First-principles data

* TbNiSb<sub>2</sub> (P4/nmm), (100) surface, 8.6 Å thick: PBEsol+DMFT largest lasting moment of a d shell in the paramagnet 0.114 μB, largest instantaneous moment of a d shell 0.973 μB, mass enhancement of the quasiparticles 1.165